Computed values

RuCuZn2 (space group P4/mmm) by vdW-DF3-opt1 (remark: without LO-TO splitting) -> highest Γ-point phonon frequency 266 cm-1
Ba2IrCu (space group R3m), -1.5% biaxial strain in the (0001) plane by PET-OMAD-S (machine-learned potential) (remark: without LO-TO splitting) -> highest Γ-point phonon frequency 213 cm-1